DFT results

When ordered Hf0.25Zr0.25Ti0.5Si2 (space group Cm, monoclinic) is calculated with TPSS (remark: doubtful: it includes the strain energy of another functional's geometry), the energy of mixing from HfTiSi4 and ZrTiSi4 in the Amm2 structure is -0.102 meV/atom.